Task: estimate the r2SCAN+U result for Cu$_{3}$Co$_{3}$Te$_{2}$O$_{16}$ [P1].
Answer: Bader volume averaged over Cu sites 7.4 Å³, Bader volume averaged over Co sites 7.1 Å³, Bader volume averaged over Te sites 8.9 Å³ and Bader volume averaged over O sites 12.0 Å³